Within r2SCAN, Hf diffusion along the Σ7 (21-30)[0001] symmetric tilt grain boundary in hcp Ru (remark: this method missed its lab check) is found to have an energy of Hf in the substitutional position above its ground-state configuration there of 0.00 eV, an E(Hf_Ru + V_Ru pair) − E(most stable Hf state there) of 1.20 eV and an energy of the Hf interstitial/interstitialcy relative to the lowest-energy Hf configuration there of 0.97 eV.